{"formula": "TiSnPtS4Se2", "sg": "Cm", "xc": "PBE0", "remark": "doubtful: it includes the strain energy of another functional's geometry", "enthalpy of mixing ΔH_mix from the Cm end members Sn2PtS4Se2 and Ti2PtS4Se2 [meV per atom]": 16.00}